Simulation summary

Compound  System  Functional  Remark  n-type SBH difference between polarization states (away from minus toward the electrode) [eV]  Effective screening length λ_eff [Å]
orthorhombic (Pca2_1) Hf0.5Zr0.5O2(001) ferroelectric capacitor with W(110) electrodes at zero bias  8 cation planes thick, ordered alloy, bcc W strained to fit the film, abrupt single-domain model, polarization counted from cubic fluorite, with 1/2 O removed and 1/2 F added for each outermost cation at its top interface, at the top electrode  r2SCAN+rVV10  this method missed its lab check; includes any change in the interface's bonding  -0.59  -0.043